r2SCAN gives SnSrBa [#216] a shear elastic modulus of 13 GPa and a Young's modulus E of 34 GPa.
r2SCAN predicts that Ti<sub>2</sub>O<sub>3</sub>F<sub>2</sub> [#5] has a Fröhlich coupling constant for electrons of 7.47, a Fröhlich α<sub>h</sub> of 5.29, a Fröhlich polaron binding energy for holes of 465.3 meV, an average LO phonon energy of 82 meV, a high-frequency dielectric constant ε<sub>∞</sub> used in the polaron model of 4.65 and a static dielectric constant ε<sub>0</sub> in the Fröhlich polaron model of 39.9.
r2SCAN predicts that δ-AlLiO<sub>2</sub> has a magnetic moment of 0.00 μB/atom.
HSE06 predicts that Ti<sub>2</sub>RhNa<sub>5</sub>Se<sub>8</sub> [#12] has a calculated bandgap of 0.67 eV.
HSE06 predicts that ScLiSb<sub>4</sub>O<sub>8</sub> [#117] has a calculated bandgap of 3.45 eV.
PBEsol predicts that ThOs4As10P2 [C2/m] has a volume per atom of 17.7 Å³/atom.
HSE06 gives Pb<sub>2</sub>Se<sub>11</sub> [#1] a calculated bandgap of 1.51 eV.
r2SCAN gives In<sub>3</sub>Te<sub>2</sub>S [#44] a D<sub>calc</sub> of 6.06 g/cc, an energy above the lowest-energy combination of other phases of 136 meV/atom, a cohesion energy of 2.87 eV atom⁻¹ and a DOS(E<sub>F</sub>) of 0.37 per eV per atom.